We ran G0W0@ωB97X-D3(BJ)//ωB97X-D3(BJ) on gaseous VOCl3 (name: trichlorooxovanadium) (remark: not checked against measurements) and found that its BE of occupied level 7 (levels counted from the highest, degeneracies grouped) is 14.9 eV, its BE of occupied level 8 (levels counted from the highest, degeneracies grouped) is 14.9 eV, its BE of occupied level 9 (levels counted from the highest, degeneracies grouped) is 25.5 eV and its BE of occupied level 10 (levels counted from the highest, degeneracies grouped) is 29.4 eV.